Simulation summary

| formula | symmetry | functional | magnetisation [T] | spin polarisation at Fermi level [%] |
|---|---|---|---|---|
| Co5IrGa6 | Cmmm | r²SCAN | 0.020 | 2 |